First-principles data

Crystal; Space group; Theory; Result; measured
hexagonal Zr3C2N; No. 194; r2SCAN; "density 6.66 g/cm^3; decomposition energy (negative if stable) 115 meV atom⁻¹; E_coh per atom 7.43 eV/atom; density of states at the Fermi level 0.19 per eV per atom"; -
rhombohedral Pb2NiMnO6; No. 146; r2SCAN+U; total magnetic moment per atom 0.50 μ_B/atom; -
Ni3CuAl2; P-3m1; r2SCAN; "modulus of rigidity 45 GPa; elastic modulus 124 GPa"; -
Y2Si2O7; P21/m; r2SCAN; "density 4.06 g/cm^3; decomposition energy (negative if stable) 6 meV atom⁻¹; E_coh per atom 6.91 eV/atom"; Y2Si2O7 (keiviite, monoclinic, thortveitite group, C2/m): density = 4.05 g/cm³
vacancy-ordered double perovskite Rb2HfI6; -; HSE06; theoretical bandgap energy 2.96 eV; -
tetragonal ScTiGe; No. 129; r2SCAN; "density 4.92 g/cm^3; decomposition energy (negative if stable) -43 meV atom⁻¹; E_coh per atom 5.00 eV/atom; density of states at the Fermi level 0.53 per eV per atom"; -
cubic BaMn2AcO6; No. 225; r2SCAN+U; atomic volume 12.3 Å^3/atom; -
orthorhombic Tl2HgGeS4; No. 31; HSE06; theoretical bandgap energy 2.06 eV; -